First-principles data

r2SCAN+D3(BJ) run on Hf₂SSe₂Te (P3m1), neutral Se vacancy (site 1 of 2), 24-atom cell finished: density of states within about 0.4 eV of the Fermi level = 0.282 states/eV per atom
DFT (PBE) run on KRb3Ni2O4 (Amm2) finished: shear modulus (Hill average) = 12.01 GPa, Young's modulus (Hill average) = 30.99 GPa, highest zone-centre vibration of the computed cell = 810.3 cm⁻¹, largest spin moment on one atom = 1.181 μB, energy of mixing from Rb2NiO2 and K2NiO2 in the I4/mmm structure = 5.117 meV/atom, Poisson's ratio (Hill average) = 0.290